Simulation summary

## SnHfZrSe6 [P3m1]
r²SCAN+rVV10 results
atomic volume: 25.8 Å³/atom

## In4Fe [Im-3m]
HSE06 results
atomic volume: 22.6 Å³/atom

## Al3Cu3Ir2 [P3m1]
revTPSS results
remark: doubtful: it includes the strain energy of another functional's geometry
ΔH_f: -0.31 eV atom⁻¹

## Zn4ZrHf [Immm]
PBEsol results
ΔH_f: -0.28 eV atom⁻¹

## L12 Pd3V, (001) in-plane biaxial strain of +1%, no out-of-plane cell relaxation
r²SCAN-L results
DOS within ~0.2 eV of E_F: 0.982 states/eV per atom
near-E_F spin polarization: 69.37 %
maximum local spin moment: 1.581 μ_B
energy difference ΔE with respect to the unstrained lattice: 1.845 meV per atom
mean in-plane normal stress in the tension-positive convention: 3.374 GPa

## Al6NP4As [P3m1]
MACE-MPA-0 (machine-learned potential) results
VRH shear modulus G: 36.76 GPa
Hill-averaged Young's modulus: 97.53 GPa
stiffness matrix element C11: 134.2 GPa
stiffness matrix element C12: 71.07 GPa
stiffness matrix element C13: 62.15 GPa
stiffness matrix element C33: 191.5 GPa

## Sn2GeSi5 [Amm2]
HSE06 results
calculated VBM–CBM gap: 0.80 eV

## ZrTi2GeO8 [I-42m], lattice fixed to that of Hf2ZrGeO8
r2SCAN results
average nearest-neighbour interatomic distance: 1.904 angstrom
average nearest-neighbor distance at the 4-coordinate Ti site: 1.961 angstrom

## Ti2CoTe4 [C2/m]
PBEsol results
remark: without LO-TO splitting
ω_max(Γ): 272 cm^-1

## ReMoTe4 [P-6m2], P = 6 GPa
r²SCAN+rVV10 results
atomic volume: 23.1 Å³/atom

## Cu2AuBa [R-3m]
PET-OMat-S (machine-learned potential) results
atomic volume: 23.7 Å³/atom

## Mg4CuPdGe2 [P-6m2], +2% uniaxial strain along [1-100]
HSE06 results
calculated VBM–CBM gap: 0.00 eV